Simulation summary

DFT (r2SCAN) gives P bound to the Si vacancy in Mo3Si (space group Pm-3n) (phosphorus with 12 Mo in its first coordination shell) a smallest ħω of the three localized P modes in a rigid host lattice of 31 meV, a second-lowest of the three local vibrational mode energies of P (host atoms fixed) of 31 meV and a vibrational quantum hν of P in a rigid host (stiffest of three modes) of 31 meV.